Simulation summary

Crystal  Space group  System  Method  Remark  Work function [eV]  expt.
PdPtSTe  R3m, rhombohedral  free-standing 2D crystal, 2-layer stack  DFT-LDA  doubtful  5.9  -
CoFe(100) surface  Cmmm, orthorhombic  8.3 Å thick  DFT (PBEsol)  -  4.2  -
ZrSnS₂Se₂  Pm, monoclinic  free-standing 2D crystal, layer count 1  PBE+D3(BJ)  doubtful  6.0  -
tungsten diselenide (WSe₂)  -  arsenic incorporated on the selenium sublattice (As_{Se}) in a sheet, 1 in every 24 substituted  DFT (PBE)  doubtful: the k-mesh, or the interpolation on it, may be too coarse  5.1  -
NiAl₄(110) surface  I4/m, tetragonal  13.0 Å thick  DFT (PBE)  -  4.4  -
LiAg₂Ga(110) surface  Fm3̄m, cubic  9.0 Å thick  DFT (PBE)  -  4.1  -
Cu2Al3  R-3m  (10-11) surface, 4.9 Å film  DFT (PBE)  -  4.2  -
theta-tantalum nitride(112̄0) surface  P6̄m2, hexagonal  8.8 Å thick  DFT (PBEsol)  -  4.5  TaN (phase not stated): work function = 4.3 eV (film, approximate, gate metal)
LiAu3  -  (111) film, about 9 Å thick  DFT-LDA  -  4.9  -
TiNbGe₄(110) surface  F222, orthorhombic  8.7 Å thick  DFT (PBE)  -  4.1  -
Au₂SnTe₃(100) surface  Imm2, orthorhombic  4.6 Å thick  DFT (PBE)  -  4.5  -
CoPdNi(112̄0) surface  P3m1, trigonal  3.9 Å thick  RPBE  -  4.1  -
tungsten diphosphide (WP₂)  Cmc2₁, orthorhombic  (010) slab, 16.7 Å thick  DFT (PBEsol)  -  5.0  -
Mo4SeS3Te4  -  neutral Mo vacancy (next to 3 S and 3 Te) in a sheet, 36-atom cell  DFT (PBEsol)  doubtful  5.4  -
NiCuIn(112̄0) surface  P3m1, trigonal  6.3 Å thick  DFT-LDA  -  4.8  -
Cu₃Sn(0001) surface  P6₃/mmc, hexagonal  8.5 Å thick  DFT (PBE)  -  4.5  -
HfSeTe  -  neutral antisite tellurium on the selenium sublattice (Te_{Se}) in a sheet, cell size N_atoms = 48  DFT (r2SCAN)  doubtful  4.7  -
BaFe₂S₄(100) surface  I4/m, tetragonal  7.3 Å thick  DFT-LDA  doubtful  4.7  -
δ-Al₃Ni₂(0001) surface  -  4.9 Å thick  PW91  -  4.2  -
Heusler MnNi₂Sn(110) surface  Fm3̄m, cubic  6.3 Å thick  DFT (PBEsol)  -  4.6  -
δ′-LiAl₃(111) surface  Pm3̄m, cubic  16.3 Å thick  DFT (PBE)  -  3.9  -
Ag₂PdSn(100) surface  Pmmn, orthorhombic  9.3 Å thick  DFT-LDA  -  4.9  -
Li₃Ag₂(110) surface  P4/mmm, tetragonal  8.9 Å thick  DFT (PBEsol)  -  3.4  -
CrB-type YGe  Cmcm  (010) surface, 5.4 Å film  DFT (PBEsol)  -  2.7  -
3R-MoSSe  R3m, rhombohedral  free-standing 2D crystal, 4-layer stack  hybrid DFT (HSE06)  doubtful: the step to a band edge, which was taken from another method's bands, may not hold here  3.5  -
FeCoNi(100) surface  I4mm, tetragonal  6.1 Å thick  DFT (r2SCAN)  -  4.3  -
molybdenum phosphide (MoP)  P6₃/mmc, hexagonal  (101̄0) slab, 8.3 Å thick  DFT (PBEsol)  -  4.8  -
MoSi2C3  Imm2  (010) surface, 4.8 Å film  DFT-LDA  -  5.6  -
marcasite-type osmium diantimonide(100) surface  -  11.9 Å thick  MS2  -  4.7  -
TaNb(010) surface  Cmme, orthorhombic  9.4 Å thick  optB88-vdW  -  4.9  -
Fe5CoNi2  Cmm2  (010) surface, 7.7 Å film  vdW-DF-cx  -  4.7  -
PtTe(101̄1) surface  R3̄m, rhombohedral  10.1 Å thick  DFT (PBEsol)  -  4.8  -